Calculated properties

| Compound | Space group | System | Functional | Remark | Result |
|---|---|---|---|---|---|
| hexagonal La$_{2}$O$_{3}$ | - | N substitutional on O | DFT-HSE06 | the host may rearrange around N_O(+2) | trap level E$_{t}$ − E$_{v}$ (2+/0) 1.93 eV; trap depth E$_{c}$ − E$_{t}$ (2+/0) 3.38 eV |
| Ca$_{4}$MgSi$_{2}$N$_{6}$ | Fddd | La substitutional on Ca, at (x, y, z) = (0.12, 0.12, 0.47), Wyckoff 16g | r2SCAN with HSE06 band edges | further charges may be stable | number of unpaired electrons in the +1 charge state 0.00; number of unpaired electrons in the 0 charge state 1 |